Calculations on Ta$_{\mathrm{i}}$ in 4H-silicon carbide (4H polytype, charge +2, spin 1/2, about Cs symmetry, nucleus: Si with 4 C at 1.84 to 2.01 Å and 1 Ta at 2.51 Å, 2.51 Å from the atom with the most spin, mean of 2 alike) with r2SCAN on HSE06 geometries (remark: the isotropic part lacks core polarization) yield a ²⁹Si Fermi contact term of 15.3 MHz and an anisotropic part b of the silicon-29 hyperfine interaction (where A∥ = a + 2b) of -1.51 MHz. Calculations on Se on Si's site next to Te on Si's site in diamond cubic Si (space group Fd-3m) (charge +1, spin 1/2, about C3v symmetry, nucleus: Si with 4 Si at 2.36 Å, 5.81 Å from the atom with the most spin, mean of 6 alike) with PBEsol on HSE06 geometries (remark: probably depends on the cell's size; sensitive to the k-mesh; the isotropic part lacks core polarization) yield a ²⁹Si Fermi contact term of -15.8 MHz and an anisotropic part b of the silicon-29 hyperfine interaction (where A∥ = a + 2b) of -0.32 MHz.